Computed values

cobalt ditelluride (CoTe2) (space group P-3m1, No. 164) by MACE-MPA-0 (machine-learned potential) (remark: doubtful: it includes the strain energy of another functional's geometry) -> relative total energy (Pnnm phase taken as zero) -5.79 meV per atom
platinum digermanide (PtGe2) (space group P6/mmm, No. 191) by AM05 (remark: doubtful: it includes the strain energy of another functional's geometry) -> relative total energy (Pnnm phase taken as zero) 580.3 meV per atom
P2TeO8 (space group Pnnm, No. 58), initial symmetry P21/c by PBE+D3(BJ) -> relative total energy (Pnnm phase taken as zero) 0.01 meV per atom
iron ditelluride (FeTe2) (space group P63/mmc, No. 194) by r2SCAN (remark: doubtful: it includes the strain energy of another functional's geometry) -> relative total energy (Pnnm phase taken as zero) 111.3 meV per atom
indium(II) selenide (InSe) (space group Pnnm, No. 58), initial symmetry P21/c by MACE-MPA-0 (machine-learned potential) -> relative total energy (Pnnm phase taken as zero) 0.00 meV per atom
dzharkenite (iron diselenide) by LDA (remark: doubtful: it includes the strain energy of another functional's geometry) -> relative total energy (Pnnm phase taken as zero) 17.82 meV per atom
InS (space group Pnma) by MACE-MPA-0 (machine-learned potential) -> relative total energy (Pnnm phase taken as zero) 53.71 meV per atom
strontium dichloride (SrCl2) (space group P42/mnm, No. 136) by LDA (remark: doubtful: it includes the strain energy of another functional's geometry) -> relative total energy (Pnnm phase taken as zero) 3.78 meV per atom
FeSb2 (space group Pnnm), started as Pnn2 by rVV10 -> relative total energy (Pnnm phase taken as zero) 0.00 meV per atom
cadmium dichloride (CdCl2) (space group P42/mnm, No. 136) by AM05 (remark: doubtful: it includes the strain energy of another functional's geometry) -> relative total energy (Pnnm phase taken as zero) 0.32 meV per atom
monoclinic cobalt diantimonide by r2SCAN (remark: doubtful: it includes the strain energy of another functional's geometry) -> relative total energy (Pnnm phase taken as zero) -7.80 meV per atom